According to MACE-MPA-0 (machine-learned potential), Zr5C2N3 in R-3m, no. 166 has a ΔEf of -1.43 eV atom⁻¹. At the DFT-PBE level, Sc6Ni16Ge7 in Fm-3m shows a ΔEf of -0.60 eV atom⁻¹.